Simulation summary

- Be2C2W [No. 194]: r2SCAN computed bandgap 0.09 eV
- Heusler AlCu2Hf: PBE net spin moment 0.00 μB per atom
- Lu7P3S6 [No. 162]: r2SCAN net spin moment 0.00 μB per atom
- Ag6F9V2 [No. 143]: r2SCAN+rVV10 maximum magnetic moment on an individual atom 1.33 μB, magnetisation μ0M 0.17 T, spin polarization ratio at the Fermi energy (absolute value) 80 %, energy advantage of parallel spin alignment over the best alternative arrangement 8 meV per magnetic atom
- CuNiPt5 [No. 38]: r2SCAN density ρ 18.30 g/cm³, cohesion energy 5.37 eV per atom, total DOS at the Fermi energy 0.97 per eV per atom
- CdLu2Ni [No. 225]: PBE volume per atom 21.4 Å³ per atom
- CaFe2O4Sr [No. 139]: r2SCAN+U+rVV10 maximum magnetic moment on an individual atom 3.36 μB, magnetisation μ0M 0.00 T, energy advantage of parallel spin alignment over the best alternative arrangement -141 meV per magnetic atom
- F5Li [No. 160]: PBE E_f -0.97 eV per atom
- BaCaPb [No. 62], share: 15: HSE06 with 15% exact exchange Eg (HSE06, α = 15%) 0.45 eV
- ScW2Rh [P4mm]: r2SCAN net spin moment 0.00 μB per atom
- CoGa3Tb8 [No. 186]: r2SCAN (remark: 4f moments left out; the magnetic order is undecided) net spin moment 0.00 μB per atom
- NaAgGa2Te4 [I-4]: r2SCAN density ρ 5.00 g/cm³, signed distance to the hull of all other phases (positive above) 28 meV per atom, cohesion energy 2.85 eV per atom
- Cu3TaTe4 [No. 215]: HSE06, on r2SCAN's cells HSE06 bandgap pressure coefficient dE_g/dP -54.1 meV per GPa
- AsLiY [No. 194]: PBE volume per atom 19.2 Å³ per atom
- Al4Te9Tl2 [No. 2]: r2SCAN with spin-orbit coupling valence-band-edge spin splitting calculated with r²SCAN 0.000 meV, r2SCAN-calculated Rashba SOC parameter α of the VB edge 0.00 eV Å, r²SCAN spin-splitting energy ΔE at the CBM 0.000 meV, r2SCAN Rashba coefficient αR at the CBM 0.00 eV Å, valley splitting energy at the top of the valence band with the r2SCAN meta-GGA 0.000 meV
- Ac2MnNiO6 [No. 148]: B3LYP net spin moment 0.50 μB per atom